First-principles data

At the HSE12 level, C14H8O2 in P21/c (remark: doubtful) shows a mean electron mass of 2.35 m_e.